DFT results

When orthorhombic CoNi3Si8 [Cmmm, #65] (-1.5% uniaxial strain along [001]) is calculated with PBE, the computed energy gap is 0.00 eV.